Calculated properties

Compound, Symmetry, Case, Theory, Remark, Result
polar tetragonal (P4mm) PbZr0.5Ti0.5O3(001) slab between the (001) faces of two short-circuited aluminum electrodes, -, "16 cation planes thick, ending in (Zr,Ti)O2 below and PbO above, ordered alloy, fcc Al strained to fit the film, abrupt single-domain model, polarized away from the top interface, planes counted from the interface that the polarization points away from", r2SCAN+rVV10, not checked against measurements, electronic density of states D(E_F) in cation layer 13 0.00020 per eV per cation; electronic density of states D(E_F) in cation layer 14 0.0020 per eV per cation; electronic density of states D(E_F) in cation layer 15 0.012 per eV per cation; electronic density of states D(E_F) in cation layer 16 0.15 per eV per cation
"heavily cadmium-doped AlP (F-43m, 1.5×10²¹ dopant atoms/cm³ on 6.25% of the aluminum sites)", -, "periodic array of neutral dopants, at the undoped r2SCAN lattice, no spin-orbit coupling", TASK on r2SCAN geometries, not checked against measurements, spectral weight of the unfolded band at the Fermi surface 58 %; Cd contribution to the band at the Fermi level 8.9 %; replaced-atom character of the undoped band at the Fermi surface 1.0 %
m-HfO2, -, "Si-Ti pair (Si(Hf)–Ti(Hf)), charge -1, spin 1/2, about C1 symmetry, nucleus: Si with 4 O at 1.65 to 1.73 Å and 1 Ti at 2.83 Å, part of the defect, 2.83 Å from the atom with the most spin", PBEsol on HSE06 geometries, the isotropic part lacks core polarization, ²⁹Si isotropic hyperfine coupling constant -16.5 MHz; A_dip(²⁹Si) (A∥ = A_iso + 2A_dip) -0.48 MHz
"hydroxylated α-cristobalite SiO2(101) (single silanols, 4.9 OH/nm²)", -, "gain peak (mostly the O-H stretch of weakly hydrogen-bonded OH bonded to Si; the highest in wavenumber of 3 such) in the infrared difference spectrum (after less before, reacting groups only, field normal to the surface, 20 cm-1 line width) of the step O-H* + MoOCl4 → O-MoOCl3* + HCl, 1.6 nm² cell", r2SCAN+rVV10, not checked against measurements; the product may have lower forms, "gain in integrated IR intensity per cell, taken as that of one line of matching height 82 km/mol"
amorphous In-Ga-Zn oxide (In:Ga:Zn = 4:1:1), -, "In atom (with a share of the trapped electrons; neighbours O at 2.05, 2.18 and 2.24 Å; nearest metal In at 2.69 Å; 2.12 Å from the defect) at an O vacancy holding one H (charge -1; as H on metal; the missing O was bonded to 4 In; nearest metals In at 1.8 Å, In at 2.1 Å, In at 2.5 Å, In at 2.5 Å and Ga at 3.4 Å)", r2SCAN ΔSCF, "not checked against measurements; a learned potential made the glass; it may ionize in a larger cell; metals trap two of the electrons, and in HSE06 such forms are almost never as stable as charge +1; without the cell's charged background, about 0.2 eV higher per unit of positive charge", "In 3d chemical shift in binding energy, referenced to the average of all In sites in the defect-free film -0.19 eV"
HF* → F* + H* on F-precovered Ru(0001) (11.8 F atoms/nm²), -, 1.02 nm² cell, harmonic transition-state theory on r2SCAN+rVV10//rev-vdW-DF2, the same calculation in rev-vdW-DF2 missed its lab check on clean surfaces' barriers, "lg(k_rev/s⁻¹) at 300 °C, site-normalised, unit coverages 9.4; base-10 logarithm of the reaction probability per incident gas molecule at 300 °C, if not blocked by the layer -11.6"
monoclinic ZrO2, #14, "F-Sc pair (F(O)–Sc(Zr)), charge +1, spin 1/2, on the O site with 3 Zr at a mean 2.09 Å, about C1 symmetry, nucleus: Zr with 7 O at 2.05 to 2.24 Å, 2.19 Å from the atom with the most spin", r2SCAN on HSE06 geometries, the isotropic part lacks core polarization; in a test radical the isotropic part was over 25% off the all-electron value, ⁹¹Zr anisotropic hyperfine coupling constant b (A∥ = a + 2b) 0.49 MHz
beta-Ga2O3, -, "F-vacancy pair (F(O)–V(Ga)), on the Ga site with 4 O neighbours at a mean 1.84 Å and the O site with 3 Ga neighbours at a mean 1.91 Å, net spin 2 μB at charge 0 and 1 μB at charge -1", HISS, -, mass-weighted atomic displacement between the relaxed 0 and -1 charge states 2.82 amu^½ Å; largest single-atom relaxation between charge states 0 and -1 0.23 Å
α-Al2O3, #167, "C-C pair (C(O)–C(O)), charge 0, spin 1, about C1 symmetry", HSE, such values missed their lab check; not corrected for spin contamination; values under 150 MHz may be the supercell's, axial ZFS D_SS from the spin-spin interaction alone 8277 MHz; magnitude of the zero-field splitting parameter E (spin-spin contribution only) 70 MHz
free-standing (110) slab of tetragonal (P42/nmc) Hf0.5Zr0.5O2 with 6 cation layers, -, "indexed on a 3.6 × 3.6 × 5.2 Å cell, Hf and Zr in alternate planes, with 2 × (O added as a peroxide) on each face per 26 Å² cell", r2SCAN+rVV10, not checked against measurements; it may have no barrier to the lower form; only metastable, "surface formation energy (mean of both faces, relative to the crystal and free O2 at 0 K) 2.0 J m⁻²; E_rel w.r.t. monoclinic P21/c bulk and O2(g) at 0 K 635.1 meV per cation; excess energy over the most stable geometry identified for the same slab 32 meV per cation"
gas-phase ligand-exchange reaction ZrF4 + BCl3 → ZrClF3 + BCl2F, -, -, transition-state theory with Eckart tunneling on CCSD(T)//ωB97X-D3(BJ), "not checked against measurements; overstated, as the saddle lies below the reactants; its basis overbinds saddles with such heavy atoms, so the barrier is probably too low", log10(k_∞/cm³ molecule⁻¹ s⁻¹) at 100 °C -12.5; log10(k_∞/cm³ molecule⁻¹ s⁻¹) at 200 °C -12.8; log10(k_∞/cm³ molecule⁻¹ s⁻¹) at 300 °C -12.9; log10(k_∞/cm³ molecule⁻¹ s⁻¹) at 400 °C -13.0
a single In adatom at a close-packed step of Cu(100), -, -, RPBE, -, "energy change for attachment to the step from the lower terrace, relative to the terrace site -0.265 eV"